Formula	Space group	System	Method	Remark	Activation energy for Hf-vacancy-mediated diffusion at equilibrium under Hf-rich conditions, referenced to the most stable site [eV]	Q (V_Hf mechanism, equilibrium, B-rich, from the most stable site) [eV]
hafnium diboride	#191	V solute, Δμi ≤ 0 and vacancy E_f ≥ 0 as the only bounds on the rich limits, no limits from other compounds	PBEsol on r²SCAN geometries	the same calculation in r2SCAN missed its lab check; may not be converged with the cell's size; this route is in doubt	10.97	7.73